First-principles data

According to rev-vdW-DF2, substitutional Ta on the Mo site with an adjacent H adatom in freestanding single-layer 2H-MoTe₂ has a thermodynamically stable charge state with the Fermi level at mid-gap of 0.00 e.
At the r²SCAN+rVV10 level, Cr on W's site beside O on Se's site in free-standing monolayer 2H-WSe2 shows a thermodynamically stable charge state with the Fermi level at mid-gap of 0.00 e.